Simulation summary

BaCl₂Hg₂O₂ in No. 127 by r²SCAN+SOC -> valence-band spin splitting 0.00 meV, valence-band spin-splitting coefficient α 0.00 eV Å, CB spin splitting 0.00 meV, conduction-band spin-splitting coefficient α 0.00 eV Å
C16H13NO3 in P-1 by r²SCAN+SOC -> valence-band spin splitting 0.00 meV, valence-band spin-splitting coefficient α 0.00 eV Å, CB spin splitting 0.00 meV, conduction-band spin-splitting coefficient α 0.00 eV Å
F₆InNb in No. 148 by r²SCAN+SOC -> valence-band spin splitting 0.00 meV, valence-band spin-splitting coefficient α 0.00 eV Å, CB split-off energy 0.13 eV, CB spin splitting 0.00 meV, conduction-band spin-splitting coefficient α 0.00 eV Å
CsF₂NO₄S₂ in No. 14 by r²SCAN+SOC -> valence-band spin splitting 0.00 meV, valence-band spin-splitting coefficient α 0.00 eV Å, CB spin splitting 0.00 meV, conduction-band spin-splitting coefficient α 0.00 eV Å
CeCsF₆Na in No. 163 by r²SCAN+SOC -> valence-band spin splitting 0.00 meV, valence-band spin-splitting coefficient α 0.00 eV Å, CB spin splitting 0.00 meV, conduction-band spin-splitting coefficient α 0.00 eV Å
Cs3KAg2Sb2 in Pm by r²SCAN+SOC -> valence-band spin splitting 31 meV, valence-band spin-splitting coefficient α 0.23 eV Å, CB spin splitting 0.00 meV, conduction-band spin-splitting coefficient α 0.15 eV Å
C₁₈H₈N₂ in No. 14 by r²SCAN+SOC -> valence-band spin splitting 0.00 meV, valence-band spin-splitting coefficient α 0.00 eV Å, CB spin splitting 0.00 meV, conduction-band spin-splitting coefficient α 0.00 eV Å
Ca3GeBr2 in Immm by r²SCAN+SOC -> valence-band spin splitting 0.00 meV, valence-band spin-splitting coefficient α 0.00 eV Å, CB spin splitting 0.00 meV, conduction-band spin-splitting coefficient α 0.00 eV Å